First-principles data

Task: estimate the r2SCAN+rVV10 result for Ba2CuZn (P63/mmc).
Answer: exfoliation energy 33.1 meV/Å², exfoliation energy 145 meV/atom, exfoliation energy from a better stacking 33.3 meV/Å², layer states at Fermi level 0.90 per eV per atom and layer work function 2.71 eV

Task: estimate the r2SCAN with HSE06 band edges result for Zn_{Ga} in beta-gallium sesquiselenide (#9) (site 4a at 0 0.09 0) (remark: further charges may be stable).
Answer: transition level above valence band (0/-1) 0.53 eV and transition level below conduction band (0/-1) 1.58 eV

Task: estimate the DFT-HSE06 result for orthorhombic plutonium(III) iodide (#63).
Answer: computed layer band gap 2.20 eV

Task: estimate the DFT-r2SCAN result for the (1 0 0) face of Heusler GaIr2Mn (outermost layer half a plane of MnGa, subsurface 2 Ir).
Answer: work function 4.00 eV